Formula & Symmetry & Theory & Shortest Pt nearest-neighbour distance [Å] & Longest Pt bond length in the first coordination shell [Å] \\
\hline
SnPt$_2$Se$_6$ & C2/m & r2SCAN+D3(BJ) & 2.501 & 2.519 \\
Zr$_2$Pt$_2$Te$_3$Se$_5$ & Pm & r2SCAN+rVV10 & 2.572 & 2.636 \\